Simulation summary

Compound	Symmetry	Theory	Theoretical smallest valence-to-conduction band gap at the same k-point [eV]
ordered In0.25Al0.75N	R3m	GW (G0W0@PBEsol)	2.242